Simulation summary

transition state of the gas-phase reaction MoCp2 + SiH(OSiH3)3 → MoH(Si(OSiH3)3)Cp2, singlet path; second reactant: a molecular model of a hydride; surface modeled: silica; ωB97X-D3(BJ) (remark: spin-contaminated); breaking hydrogen–silicon bond distance 1.48 Å; Mayer bond order of the scissile hydrogen–silicon bond 0.89; distance between the Mo and H atoms of the bond being made 2.46 Å; Mayer bond order of the forming Mo-H bond 0.09; distance between the Mo and Si atoms of the bond being made 3.59 Å; Mayer bond order of the forming Mo-Si bond 0.10